First-principles data

[HSE06] α-Al2O3, pair made of a missing Al atom and a substitutional N impurity at the O site, charge -1, spin 1/2, about C1 symmetry, nucleus: O with 4 Al at 1.84 to 1.94 Å, 2.42 Å from the atom with the most spin: net p spin on the atom (in its PAW sphere) = 0.020 electrons
[HSE06] monoclinic ZrO2 [P21/c], As on O's site, charge 0, spin 1/2, on the O site with 3 Zr at a mean 2.09 Å, about C1 symmetry, nucleus: O with 4 Zr at 2.10 to 2.35 Å, 2.88 Å from the atom with the most spin (remark: this charge is never the stable one): net p spin on the atom (in its PAW sphere) = 0.010 electrons
[HSE06] α-quartz SiO2, pair made of a substitutional N impurity at the O site and a substitutional Mg impurity at the Si site, charge 0, spin 1/2, about C1 symmetry, nucleus: O with 1 N at 1.34 Å and 1 Si at 1.71 Å, 1.34 Å from the atom with the most spin: net p spin on the atom (in its PAW sphere) = 0.164 electrons
[HSE06] β-Si3N4 [P63/m], substitutional Pt impurity at the Si site, charge -3, spin 1/2, about C1 symmetry, nucleus: N with 2 Si at 1.66 to 1.67 Å and 1 Pt at 2.16 Å, 2.16 Å from the atom with the most spin: net p spin on the atom (in its PAW sphere) = 0.118 electrons
[HSE06] bixbyite In2O3 [Ia-3], substitutional Zn impurity at the In site, charge +1, spin 1, on the In site with 6 O at a mean 2.19 Å, about C2 symmetry, nucleus: O with 4 In at 2.14 to 2.29 Å, 2.66 Å from the atom with the most spin, mean of 2 alike (remark: a lower, rearranged state exists): net p spin on the atom (in its PAW sphere) = 0.088 electrons
[HSE06] ZnO, pair made of a missing O atom and a substitutional N impurity at the O site, charge +2, spin 1/2, about Cs symmetry, nucleus: N with 4 Zn at 1.88 to 2.07 Å, part of the defect and with the most spin: net p spin on the atom (in its PAW sphere) = 0.458 electrons
[HSE06] HfSiO4 [I41/amd], vacancy of O, charge +1, spin 1/2, about Cs symmetry, nucleus: O with 1 Si at 1.61 Å and 2 Hf at 2.13 to 2.29 Å, 1.61 Å from the atom with the most spin, mean of 2 alike (remark: this charge is never the stable one): net p spin on the atom (in its PAW sphere) = 0.043 electrons
[HSE06] monoclinic HfO2, pair made of a substitutional N impurity at the O site and a substitutional Mg impurity at the Hf site, charge +2, spin 1/2, on the O site with 3 Hf at a mean 2.08 Å, about C1 symmetry, nucleus: O with 1 N at 1.31 Å and 2 Hf at 2.15 to 2.44 Å, 1.31 Å from the atom with the most spin: net p spin on the atom (in its PAW sphere) = 0.158 electrons
[HSE06] beta-Ga2O3 [C2/m], vacancy of Ga next to a vacancy of O, charge 0, spin 1/2, on the Ga site with 4 O at a mean 1.84 Å and the O site with 3 Ga at a mean 1.91 Å, about Cs symmetry, nucleus: O with 4 Ga at 1.89 to 2.14 Å, 2.71 Å from the atom with the most spin, mean of 2 alike: net p spin on the atom (in its PAW sphere) = 0.019 electrons
[HSE06] argutite (GeO2), pair made of an interstitial H atom and a substitutional N impurity at the O site, charge +1, spin 1/2, about Cs symmetry, nucleus: O with 3 Ge at 1.89 to 1.92 Å and 1 H at 2.14 Å, 2.67 Å from the atom with the most spin, mean of 2 alike: net p spin on the atom (in its PAW sphere) = 0.016 electrons
[HSE06] rutile TiO2 [P42/mnm], Cu on Ti's site, charge -2, spin 1/2, about C2h symmetry, nucleus: O with 2 Ti at 1.82 to 1.91 Å and 1 Cu at 2.10 Å, 2.1 Å from the atom with the most spin, mean of 2 alike: net p spin on the atom (in its PAW sphere) = 0.029 electrons
[HSE06] AlN, pair made of a N interstitial and an interstitial H atom, charge -1, spin 1/2, about Cs symmetry, nucleus: N with 4 Al at 1.76 to 1.94 Å and 1 N at 2.00 Å, part of the defect and with the most spin (remark: this charge is never the stable one): net p spin on the atom (in its PAW sphere) = 0.434 electrons